At the HSE06 on r2SCAN geometries level, an In atom (bonded to 5 O; 3.71 Å from the defect) at interstitial H (charge +1; as a hydroxyl; nearest metals Zn at 2.5 Å, Ga at 2.6 Å, In at 2.6 Å, Zn at 2.9 Å and In at 3.1 Å) in amorphous InGaZnO4 (cooled at 270 K/ps) (remark: such values missed their lab check, which had only other elements; a learned potential made the glass) shows a quadrupole coupling constant C_Q of ¹¹⁵In of 232 MHz.